Calculated properties

Within WC, La2AgF8(010) surface (C2/m, No. 12) (5.6 Å thick) (remark: doubtful: it includes the strain energy of another functional's geometry) is found to have a surface energy of 0.50 J/m².
Within r²SCAN, MgCrF6(11-20) surface (P312, No. 149) (7.2 Å thick) is found to have a surface energy of 0.99 J/m².
The (010) surface of CdSiN2 (Pna21) (6.7 Å film) was studied in SevenNet-0 (machine-learned potential), where its surface energy equals 1.49 J/m².
Within CHGNet 0.3.0 (machine-learned potential), the (111) surface of Ca2Rh (Fm-3m) (15.7 Å film) is found to have a surface energy of 0.46 J/m².
Hf2Rh2In(100) surface (P4/mbm, No. 127) (11.3 Å thick) was studied in HSEsol (remark: doubtful: it includes the strain energy of another functional's geometry), where its surface energy equals 1.96 J/m².
Within GAM, VW2Ge3Si3(110) surface (I4mm, No. 107) (6.8 Å thick) (remark: doubtful: it includes the strain energy of another functional's geometry) is found to have a surface energy of 2.62 J/m².
Within DFT-LDA, the (11-20) surface of AlBNP (P3m1) (6.3 Å film) (remark: doubtful: it includes the strain energy of another functional's geometry) is found to have a surface energy of 1.64 J/m².
YGa3(0001) surface (R-3m, No. 166) (9.2 Å thick) was studied in r²SCAN, where its surface energy equals 1.07 J/m².
Sc3Zn4Al2(010) surface (C2/m, No. 12) (6.5 Å thick) was studied in GGA-PBEsol, where its surface energy equals 1.61 J/m².
CmCl3(10-10) surface (P6_3/m, No. 176) (6.4 Å thick) was studied in r²SCAN, where its surface energy equals 0.15 J/m².
MgPb3S4(10-10) surface (R-3m, No. 166) (3.5 Å thick) was studied in r²SCAN, where its surface energy equals 0.47 J/m².
Within mBEEF, the (110) surface of Ni3Cu (P4/mmm) (3.5 Å film) (remark: doubtful: it includes the strain energy of another functional's geometry) is found to have a surface energy of 2.05 J/m².